DFT results

- hydroxylated (0001) surface of wurtzite ZnO with 5.6 bridging OH groups per nm², surface Zn atom (bonded to 4 O; 1.3 Å below the adsorbate-free surface's top heavy atom; one of 3 alike) beside intact adsorbed SiH2I2, θ = 0.92 nm⁻²: r2SCAN ΔSCF on r2SCAN+rVV10 geometries (remark: its lab check passed, but had no case like this; the slab has an unscreened polarization field; at best metastable, as a reacted form is lower; a bond of the surface opens) final-state (screening) part of the Zn 2p3/2 shift (relative to the substrate's own line) 0.20 eV